DFT results

Crystal & Space group & Case & Functional & Electron affinity [eV] \\
\hline
phosphorus & - & sheet & HISS & 3.80 \\
Li₂TeI₆ & - & antimony-on-tellurium substitution (SbTe) in a sheet, 1 in every 7 substituted & PBEsol+D3 & 5.99 \\
BaMgGe & P2₁3, no. 198 & (110)-oriented surface, 15.3-Å-thick slab & r²SCAN & 2.10 \\
lithium stannate & Cmc2₁, no. 36 & (100)-oriented surface, 15.1-Å-thick slab & r2SCAN+rVV10 & 3.79 \\